DFT results

orthorhombic FrNdZnSe3 (Cmcm) was studied in r²SCAN+rVV10, where its effective mass of electrons equals 0.45 m₀.